First-principles data

Crystal	Case	Method	Remark	Quadrupole coupling C_Q of ¹⁷O [MHz]
a-InGaZnO4 (cooling rate 3 K/ps)	O atom (bonded to 1 In, 1 Ga and 1 Zn at 1.80 to 2.09 Å), non-defective cell, melt-quench realization 2	HSE06 on r2SCAN geometries	such values missed their lab check; a learned potential made the glass	4.61